Q: What does rev-vdW-DF2 give for the CoSi$_2$(110) slab with one Mg atom substituted at the Si site 3.8 Å below its Co/Si-terminated surface?
A: The height of the magnesium atom over the uppermost atoms of the pristine surface is -3.72 angstrom, the Mg displacement from the ideal lattice site is 0.07 angstrom, the minimum Mg–Co interatomic distance is 2.44 angstrom, the minimum Mg–Si interatomic distance is 2.69 angstrom, the net charge on magnesium (Bader partitioning) is 1.49 e and the maximum displacement of the host atoms is 0.22 angstrom.